Computed values

La2Rh2Pd (space group P4/mbm, no. 127), (101) face, 3.4 Å film by DFT-HSE06 -> near-Fermi-level density of states (DOS, window half-width ≈ 0.2 eV) 0.375 states/eV per atom
IrB3 (space group P63/mmc, no. 194), (11-20) face, 5.8 Å film by DFT-HSE06 -> work function φ 5.6 eV
ordered Cd0.75Hg0.25S (space group P1, no. 1), P_{S} (site 8 of 8), 1 in 16 by DFT-HSE06 -> computed largest Eg near the Fermi energy 1.385 eV, computed energy gap between occupied and unoccupied states 0.000 eV
SrCa8Bi6 (space group R-3, no. 148), (10-11) face, 14.8 Å film by HISS+SOC -> IP 3.5 eV
NbPd2 (space group Immm, no. 71), (010) face, 9.8 Å film by HSE03 -> work function φ 4.3 eV
PbCdZn2Se4 (space group I-4, no. 82) by DFT-HSE06 -> V/N 28 Å3/atom
HfV2Ga4 (space group I4/mmm, no. 139), (101) face, 16.0 Å film by DFT-r2SCAN -> work function φ 4.7 eV
Sn6As2Se3S (space group P-1, no. 2), v_{As} (q = 0), 36-atom cell, from the pure elements by WC (remark: doubtful: it includes the strain energy of another functional's geometry) -> ΔEf 0.8 eV
Cu2HgSiSeTe3 (space group Cm), (010) surface, 4.3 Å film by DFT-HSE06 (remark: doubtful: the cells may differ in a second way, such as a distortion that only some of them made, so their differences needn't come from the stated change) -> computed minimum direct band gap 2.100 eV
SbTeCl, two-dimensional (2D) nanosheet by DFT-r2SCAN -> lattice parameter a 4.175 Å, out-of-plane distance between the outermost atoms 3.306 Å
LaCu4Ga (space group F-43m, no. 216), Ni_{Cu}, 1 in 16 by DFT-r2SCAN -> lattice parameter a 7.218 Å, mean dopant-site bond length (CN = 6) 2.543 Å, volume change per atom -0.636 %
SrPb3Cu2O6 (space group C2, no. 5) by vdW-DF-cx (remark: doubtful: it includes the strain energy of another functional's geometry) -> formation energy referenced to the Immm phases of Sr2CuO3 and Pb2CuO3 -9.990 meV atom⁻¹